First-principles data

Crystal  Symmetry  Case  Theory  Remark  Classical capture barrier from the configuration-coordinate curves (hole capture at charge -3) [eV]
monoclinic HfO2  P2_1/c  pair made of O-site C and the H interstitial, 4-coordinate O site, mean O–Hf bond length 2.20 Å, spin-only moments 1 μB (charge -2) and 0 μB (charge -3)  r²SCAN  one charge is never the lowest (negative U); the pair isn't bound at some charges; the host also self-traps holes; from an extrapolated curve; such barriers missed their lab check, and real ones can be far lower  0.74